Formula  Case  Theory  Result
gaseous CF3NF2⁻  doublet, much stretched, anion of: pentafluoromethylamine  ωB97X-D3(BJ)  Hirshfeld ρs(C) 0.03; Hirshfeld ρs(N) 0.55
gas-phase reaction GeMe4 + H2S → GeMe3(SH) + CH4  -  PBE0-D3(BJ)  size of the imaginary frequency along the reaction coordinate at the transition state 638 cm⁻¹; d(S-H) of the breaking bond in the transition state 1.911 Å; d(Ge-C) of the breaking bond in the transition state 2.319 Å; transition-state C-H bond length (bond being formed) 1.251 Å; transition-state Ge-S bond length (bond being formed) 2.931 Å